Simulation summary

[r²SCAN] amorphous In-Zn oxide (In:Zn = 1:2), O atom (bonded to 2 In and 2 Zn; 2.60 Å from the defect) at an O vacancy holding two H (charge 0; as two H on metals; the missing O was bonded to 4 In; nearest metals In at 2.3 Å, In at 2.6 Å, In at 2.6 Å, In at 2.8 Å and Zn at 3.0 Å) (remark: not checked against measurements; a learned potential made the glass; with the core hole its sign may differ): initial-state O 1s binding-energy shift (relative to its element's mean in the defect-free film) = 0.43 eV, initial-state O 1s binding-energy shift (relative to the same atom without the defect) = -0.33 eV
[r²SCAN] amorphous oxide with a metal composition of In:Ga:Zn = 3:1:1, O atom (bonded to 3 In and 1 Ga; 3.00 Å from the defect) at interstitial H (charge -1; as a hydroxyl; nearest metals In at 2.4 Å, In at 2.5 Å, In at 2.9 Å, Ga at 2.9 Å and Ga at 3.3 Å) (remark: not checked against measurements; a learned potential made the glass; metals trap two of the electrons, and in HSE06 such forms are almost never as stable as charge +1; without the cell's charged background, about 0.2 eV higher per unit of positive charge; with the core hole its sign may differ): initial-state O 1s binding-energy shift (relative to its element's mean in the defect-free film) = 0.93 eV, initial-state O 1s binding-energy shift (relative to the same atom without the defect) = 0.06 eV